amorphous HfO2 with 6.7 OH/nm², reaction [C4H10O3Si]H* + HfCl4 → [C4H10O3Si]HfCl3* + HCl at a full inhibitor layer of butyltrihydroxysilane (bound by Si(nBu)(OH)3 + OH* → SiC4H11O3* + H2O; 4.2 per nm²), less one molecule per cell,, A = 1.19 nm² per cell
functional: optB88-vdW//r²SCAN+rVV10
remark: not checked against measurements; one patch of a glass that a learned potential made; the reference layer relaxed to a lower form
reaction energy (from the separated reactants to the separated products): -0.29 eV

bare TiN(100), Mo(CO)6 adsorbed on a full inhibitor layer of octylphosphonic acid (bound by OctPO3H2 → PC8H18O3* + ½ H2; 5.0 per nm²), 1.78 nm² cell
functional: r²SCAN+rVV10
remark: not checked against measurements
molecular adsorption energy (negative if bound): -0.55 eV